Computed values

MoIrAl in Imma, (001) surface, 11.2 Å film; hybrid DFT (HSE06) (remark: doubtful: it includes the strain energy of another functional's geometry); surface energy 2.13 J m⁻²
strontium selenite(100) surface in Pnma, 6.2 Å film; DFT (LDA) (remark: doubtful: it includes the strain energy of another functional's geometry); surface energy 0.38 J m⁻²
InPtSr(010) surface in Pnma, 6.8 Å film; DFT (r2SCAN); surface energy 0.84 J m⁻²
NbVB in I4/mmm, (001) surface, 6.5 Å film; rVV10+SOC; surface energy 3.11 J m⁻²
InV2(110) surface in I4/mmm, 11.2 Å film; PET-OMAD-S (machine-learned potential); surface energy 1.75 J m⁻²
Ni5Pt(110) surface in P4/mmm, 5.5 Å film; DFT (PBEsol); surface energy 2.48 J m⁻²
BaPt in P63/mmc, (11-20) surface, 10.0 Å film; PET-OMat-S (machine-learned potential); surface energy 0.49 J m⁻²
PtIrYSi2(100) surface in P4/nmm, 8.2 Å film; HSE12 (remark: doubtful: it includes the strain energy of another functional's geometry); surface energy 1.99 J m⁻²
Ga3MgCa(100) surface in I-4m2, 8.5 Å film; DFT (LDA) (remark: doubtful: it includes the strain energy of another functional's geometry); surface energy 1.00 J m⁻²
Rh2MgSi(001) surface in Cmcm, 17.5 Å film; HISS (remark: doubtful: it includes the strain energy of another functional's geometry); surface energy 1.89 J m⁻²
ordered Mg0.5Hg0.25Zn0.25S(11-20) surface in P3m1, 8.0 Å film; hybrid DFT (HSE06); surface energy 0.41 J m⁻²
CuBO2(110) surface in I-42d, 9.1 Å film; r2SCAN+D3(BJ)-ATM; surface energy 0.71 J m⁻²
CuPtLa2Ge4(010) surface in Amm2, 10.9 Å film; hybrid DFT (HSE06) (remark: doubtful: it includes the strain energy of another functional's geometry); surface energy 1.17 J m⁻²
Al3Pt4Sc(11-20) surface in R-3m, 6.4 Å film; DFT (PBEsol); surface energy 1.57 J m⁻²
SnTa2O6(110) surface in C2/m, 10.6 Å film; MACE-MPA-0 (machine-learned potential); surface energy 0.53 J m⁻²
MgRb2Cl2Br2(100) surface in I4/mmm, 7.5 Å film; DFT (PBEsol); surface energy 0.22 J m⁻²
Au3Cu2In in Cmmm, (010) surface, 6.5 Å film; hybrid DFT (HSE06) (remark: doubtful: it includes the strain energy of another functional's geometry); surface energy 0.73 J m⁻²
Ge3SiC(010) surface in Cm, 7.3 Å film; optB88-vdW (remark: doubtful: it includes the strain energy of another functional's geometry); surface energy 1.08 J m⁻²
BiWSc2O8(010) surface in Cmmm, 6.9 Å film; DFT (PBEsol); surface energy 0.48 J m⁻²
AuCa2N(110) surface in Cmcm, 6.8 Å film; DFT (LDA) (remark: doubtful: it includes the strain energy of another functional's geometry); surface energy 1.16 J m⁻²
Li2Ba2SbBi in P-6m2, (11-20) surface, 4.9 Å film; hybrid DFT (HSE06); surface energy 0.53 J m⁻²
SnFeRuZr(110) surface in F-43m, 11.1 Å film; r2SCAN+rVV10 (remark: doubtful: it includes the strain energy of another functional's geometry); surface energy 2.06 J m⁻²
TaNb2W3 in P4/mmm, (110) surface, 9.1 Å film; optB88-vdW (remark: doubtful: it includes the strain energy of another functional's geometry); surface energy 2.89 J m⁻²
tetragonal yttrium dicarbide(001) surface in I4/mmm, 9.2 Å film; MACE-MPA-0 (machine-learned potential); surface energy 1.48 J m⁻²